DFT results

1. CdSc2Se4, isolated sheet: DFT-PBE calculated smallest valence-to-conduction band gap at the same k-point 1.454 eV